{"compound": "initially bare hexagonal La2O3(0001), after adsorbing 3.3 HBr per nm²", "system": "1.20 nm² cell", "method": "r2SCAN+rVV10", "remark": "a rebuilt layer, which a real surface needn't reach", "mean Bader charge before the modification (surface O bonded to 1 H of the added atoms) [e]": -1.38, "mean Bader charge after the modification (surface O bonded to 1 H of the added atoms) [e]": -1.33, "mean length of the intact back bonds to La before the modification (surface O bonded to 1 H of the added atoms) [Å]": 2.348, "mean length of the intact back bonds to La after the modification (surface O bonded to 1 H of the added atoms) [Å]": 2.544}